Computed values

| Crystal | Space group | Case | Functional | Remark | Lattice strain Δd/d0 of the (001) planes [%] |
|---|---|---|---|---|---|
| Zn2SeTe | P-4m2 | -2.4% biaxial strain in the (001) plane | PBEsol | - | 2.789 |
| chalcopyrite N₂NaP | No. 122 | under biaxial strain of +4.5% in the (001) plane | PBEsol | - | -4.951 |
| rutile GeO₂ | - | under biaxial strain of +1.5% in the (001) plane | PBEsol | - | -0.875 |
| tetragonal intermetallic Zr₂Ag | No. 139 | under biaxial strain of -0.75% in the (001) plane | PBEsol | - | 1.158 |
| zincblende SZn | No. 216 | under biaxial strain of -1.5% in the (001) plane | PBEsol | doubtful | 1.818 |
| tetragonal NiP₄Si₃ | No. 121 | under biaxial strain of -1% in the (001) plane | PBEsol | - | 0.967 |
| tetragonal intermetallic TaGa₃ | No. 139 | under biaxial strain of +2.4% in the (001) plane | PBEsol | - | -1.221 |
| tetragonal LaC2 | I4/mmm | +1% biaxial strain in the (001) plane | PBEsol | - | -0.128 |
| tetragonal MgZnTe₂ (magnesium zinc telluride) | No. 115 | under biaxial strain of -4.5% in the (001) plane | PBEsol | - | 5.127 |
| tetragonal GaAlP₂ (gallium aluminum phosphide) | No. 115 | under biaxial strain of -1% in the (001) plane | PBEsol | doubtful | 0.962 |
| rutile O₂Ru | - | under biaxial strain of -1.5% in the (001) plane | PBEsol | - | 1.121 |
| rutile F₂Zn | No. 136 | under biaxial strain of +1% in the (001) plane | PBEsol | - | -0.923 |
| tetragonal AsB₂N | No. 115 | under biaxial strain of -1% in the (001) plane | r2SCAN | - | 0.413 |
| TiCd | P4/nmm | +2% biaxial strain in the (001) plane | PBEsol | - | -2.197 |
| tetragonal AlAs₂B | No. 115 | under biaxial strain of +1% in the (001) plane | PBEsol | - | -0.665 |
| NbGa3 | I4/mmm | +0.75% biaxial strain in the (001) plane | PBEsol | - | -0.317 |
| rutile IrO₂ | - | under biaxial strain of +1.2% in the (001) plane | PBEsol | - | -0.786 |
| beta-Sn | - | under biaxial strain of +3% in the (001) plane | PBEsol | - | -1.745 |
| tetragonal SnSi₅ (tin silicide) | No. 119 | under biaxial strain of +1.5% in the (001) plane | r2SCAN | - | -1.148 |
| tetragonal AsNbSi | No. 129 | under biaxial strain of -2.4% in the (001) plane | PBEsol | - | 1.282 |
| tetragonal ScAlN₂ (scandium aluminum nitride) | No. 115 | under biaxial strain of +1% in the (001) plane | PBEsol | - | -1.321 |
| D022 Al₃Ti | - | under biaxial strain of -0.75% in the (001) plane | PBEsol | - | 0.288 |
| rutile SnO2 | P42/mnm | -1% biaxial strain in the (001) plane | PBEsol | - | 0.741 |
| D022 Al₃V | - | under biaxial strain of +3% in the (001) plane | r2SCAN | - | -1.141 |